Simulation summary

compound, system, method, remark, imaginary vibrational frequency with the remaining glass atoms frozen [1/cm], distance of the departing nitrogen atom from the attacked hafnium atom [Å], internuclear distance r between the attacked hafnium and the oxygen of the attacking molecule [Å], internuclear distance r from the transferred H to the O of the attacking molecule [Å], N(leaving)–H(transferred) distance [Å]
amorphous-phase Hf2Si2O5N2, "reaction Hf-N + H2O → Hf-OH + H-N of one molecule with one Hf-N bond, at one 2.17 Å bond picked as typical, with the attacked Hf bonded to 3 N and 5 O, and the leaving N to 1 Si and 3 Hf at angles of 90°, 109° and 125° to the bond, at the transition state", r²SCAN+rVV10, a learned potential made the glass; other bonds change too; the attacked bond doesn't fully break; a higher saddle may lie on the way, 546, 2.33, 2.35, 1.19, 1.29